gaseous Ge(GeH3)Cl3⁻, doublet, anion of: trichloro(germyl)germane by ωB97X-D3(BJ) => zero-point energy correction 0.720 eV, lowest normal-mode frequency (harmonic) 60 cm⁻¹, harmonic wavenumber of the highest-frequency mode 2141 cm⁻¹
4H-SiC, substitutional Pd on the Si site (PdSi), Si(h) site, total magnetization 1 μ_B (q = +1) and 2 μ_B (q = 0) by HISS (remark: such barriers missed their lab check, and real ones can be far lower) => Marcus barrier for hole capture in charge state 0 0.47 eV